Calculated properties

At the r2SCAN-D4/SMD//B3LYP-D4 with 12 explicit outer waters level, the aqueous-phase conversion of [Ru(H₂O)₆]³⁺ to [Ru(C₄H₅NO₄)(H₂O)₃]⁺ by uptake of C₄H₅NO₄²⁻ and loss of 3 H₂O (ligand, in any protonation state: L-aspartate) (remark: the same calculation in ωB97M-V/SMD missed its lab check; the method's mean absolute error on like measurements is 1.9 log units) shows a log K for binding at 25 °C of 22.5.
According to r2SCAN with HSE06 band edges, a carbon atom occupying a zirconium lattice site (C_Zr) in triclinic ordered Hf₀.₅Zr₀.₅O₂ (space group P1̄) (ordered alloy, at the chemical-potential limit that minimizes the defect formation energy, μ_C = -1.89 eV and μ_Zr = -9.04 eV referenced to the elements) (remark: not checked against measurements) has an E_form at the VBM (q = +4) of -0.36 eV, an E_form at the VBM (q = +3) of -0.26 eV, an E_form at the VBM (q = 0) of 2.12 eV, an E_form at the VBM (q = -1) of 6.44 eV, an E_form at the VBM (q = -2) of 10.93 eV and a formation energy with the Fermi level at midgap of 2.12 eV.
At the r2SCAN+rVV10//rev-vdW-DF2 level, CH₃C(C)C(a) → CH₂C(C)C(a) + H(a) on the Ru(101̄5) facet (remark: not checked against measurements) shows a ΔE of reaction with adsorbates at infinite separation of -0.25 eV.
At the CCSD(T)//ωB97X-D3(BJ) level, the gas-phase dissociative ionization e⁻ + BHBr → BBr + H⁺ + 2 e⁻ (remark: not checked against measurements) shows a 0 K thermochemical threshold energy of 16.26 eV.
According to r2SCAN-D4//ωB97X-D3(BJ), the gas-phase dissociative ionization e⁻ + SnHMe → SnMe + H⁺ + 2 e⁻ (remark: not checked against measurements) has a 0 K thermochemical threshold energy of 16.14 eV.
At the transition-state theory on rev-vdW-DF2//r2SCAN+rVV10 (no better than guessing on published processes) level, the initial uptake of BCl3 with no inhibitor on bare Si(100), with buckled dimers (p(2×2)) versus amorphous SiO2 with 4.1 OH per nm² (precursor at 10 Pa) (remark: this method missed its lab check on sticking probabilities; first steps on ideal surfaces, not a film's selectivity; one patch of a glass that a learned potential made; the limits are for a further step that takes 1 s or no time; the slab has a lower form; this approach missed its lab check on selectivity; uptake on bare Si may be too high) shows a lower limit of the log10 uptake rate ratio (bare Si/SiO₂) at 500 °C of -1.0, a lower limit of the log10 uptake rate ratio (bare Si/SiO₂) at 600 °C of -2.3, an upper limit at 500 °C of log10(uptake rate on bare Si / uptake rate on SiO₂) of 1.7 and an upper limit at 600 °C of log10(uptake rate on bare Si / uptake rate on SiO₂) of 1.9.
At the r2SCAN level, lanthanum interstitial at the 30° Shockley partial in cubic Si (elemental silicon) (space group Fd3̄m) (Burgers vector 1/6⟨112⟩, line along ⟨110⟩, glide plane (111), core structure: glide set, with its core atoms paired along the line, one defect per 15.4 Å of line) (remark: not checked against measurements) shows a core-site defect level (+2/+1) above bulk E_v of 0.19 eV, a (+1/0) transition level above the bulk valence band maximum for the defect in bulk material of 0.43 eV and a (0/-1) transition level above the bulk valence band maximum for the defect in bulk material of 0.70 eV.
According to PBE0-D3(BJ)//ωB97X-D3(BJ), the gas-phase ion-pair formation e⁻ + GeCl2(NMe2) → GeCl(NMe2)⁺ + Cl⁻ + e⁻ (remark: not checked against measurements) has a 0 K thermochemical threshold energy of 6.83 eV.
At the harmonic transition-state theory on RPBE//rev-vdW-DF2 level, the reaction RuH* → Ru* + H* on Ru/Si-terminated CsCl-type RuSi(110) shows a log10 of the forward rate constant in s⁻¹ at 200 °C of 8.6, a log10 of the forward rate constant in s⁻¹ at 300 °C of 9.4, a log10 of the forward rate constant in s⁻¹ at 400 °C of 9.9 and a log₁₀(k_−1/s⁻¹), reverse step, per site with θ = 1 for each reacting adsorbate, T = 300 °C of 11.0.
At the PBE0-D3(BJ) on r2SCAN+rVV10 geometries level, the reaction Si-N + NH3 → Si-NH2 + H-N of one molecule with one Si-N bond in silicon-rich hydrogenated amorphous silicon nitride (SiN:H) with 13% H (modelled as Si52N56H16) (at one 1.71 Å bond picked as typical, with the attacked Si bonded to 1 H and 3 N, and the leaving N to 3 Si at angles of 115° and 118° to the bond) (remark: the same calculation in r2SCAN+rVV10 missed its lab check on reaction energies; the glass is a bond-switching model; other bonds change too; the attacked bond doesn't fully break; includes a lasting rearrangement of the glass) shows a reaction energy ΔE referenced to the isolated molecule and the bare glass, negative if favorable of 1.29 eV.
According to a collision-limit estimate on ωB97M-V//PBE0-D3(BJ), the gas-phase reaction InMe2(NEt2) → InMe2 + NEt2 (remark: not checked against measurements) has a maximum possible log10 k∞ at 200 °C, k∞ in s⁻¹ of -8.8, a maximum possible log10 k∞ at 300 °C, k∞ in s⁻¹ of -3.8 and a maximum possible log10 k∞ at 400 °C, k∞ in s⁻¹ of -0.3.
At the scalar-relativistic r2SCAN level, the B–V pair (neutral atoms, isolated) (spin-polarized (unrestricted), lowest state found) shows a net number of unpaired electrons at 1.4 Å of 2, a net number of unpaired electrons at 1.5 Å of 2 and a net number of unpaired electrons at 1.6 Å of 2.